Task: estimate the the RPA on formation and cohesion (on r2SCAN's orbitals) result for PtSn4 (P3121).
Answer: RPA cohesive energy 4.03 eV/atom

Q: What does the RPA on formation and cohesion (on r2SCAN's orbitals) give for ScTiNiSi2 (Pmmn)?
A: The RPA cohesive energy is 5.05 eV/atom.

Q: What does the RPA on formation and cohesion (on r2SCAN's orbitals) give for MnFe3Co4 (R-3m)?
A: The RPA cohesive energy is 4.10 eV/atom.

Task: estimate the the RPA on formation and cohesion (on r2SCAN's orbitals) result for HfZrC (F-43m).
Answer: RPA cohesive energy 7.20 eV/atom

Task: estimate the the RPA on formation and cohesion (on r2SCAN's orbitals) result for ScMnCo (Imma).
Answer: RPA cohesive energy 3.72 eV/atom

Q: What does the RPA on formation and cohesion (on r2SCAN's orbitals) give for Ca2CoSi (P4/nmm)?
A: The RPA cohesive energy is 3.27 eV/atom.

Task: estimate the the RPA on formation and cohesion (on r2SCAN's orbitals) result for B2 MnNi (Pm-3m).
Answer: RPA cohesive energy 3.54 eV/atom